* Sr5Bi2O2 (space group Ima2): r2SCAN meta-GGA calculated density 5.39 g/cm^3, formation energy ΔE$_{cp}$ relative to the most competing phases 60 meV per atom, atomization energy per atom 4.07 eV atom⁻¹
* UMoO5 (space group Pcca), neutral O vacancy, O-rich: r²SCAN+U energy of formation 2.82 eV
* HgSnBi$_{2}$ (space group I$\bar{4}$2d, #122): r²SCAN+rVV10 calculated density 8.11 g/cm^3, formation energy ΔE$_{cp}$ relative to the most competing phases 145 meV per atom, atomization energy per atom 2.18 eV atom⁻¹, DOS at the Fermi level 0.14 per eV per atom
* zirconium tetraiodide (space group P2/c, #13): the study of doping limits (r²SCAN+rVV10, against HSE06's band edges) upper limit of the Fermi level under n-type doping, measured down from the CBM -0.718 eV, Fermi-level limit for hole doping, measured upward from the top of the valence band -0.11 eV